{"formula": "O3 Se1 Sr1", "sg": "P21/m, #11", "xc": "the Bethe-Salpeter equation (on r2SCAN's bands)", "BSE binding energy of the lowest singlet exciton [eV]": 1.010, "energy offset ΔE of the lowest optically bright exciton from the lowest singlet state [meV]": 0.000, "energy difference ΔE between the first non-dark singlet state and the lowest singlet state [meV]": 0.000, "total oscillator strength of the first bright excitonic transition [per nm³]": 0.84, "f_osc (first bright exciton, optimal polarization) [per nm³]": 2.5, "energy of the lowest singlet exciton relative to the lowest triplet [meV]": 774.4}